trigonal cesium bismuth bromide, against: water | DD-RSH-CAM | theoretical fundamental gap at the DD-RSH-CAM level 4.05 eV [experiment: band gap = 2.54 eV (undoped)]
indium monosulfide [I4/mmm], interstitial hydrogen atom | a hydrogen-like model (on r2SCAN's band mass) (remark: a hydrogen-like estimate) | depth of the donor charge transition level from the CBM 0.00 eV | depth of the deepest CTL from the closest band edge 0.00 eV
Hf4ON [P2/m], (100) surface | r2SCAN+rVV10 | WF 4.14 eV
spinel AlV2O4 [Fd-3m] | r2SCAN | shear elastic modulus 91 GPa | Young's modulus (Y) 240 GPa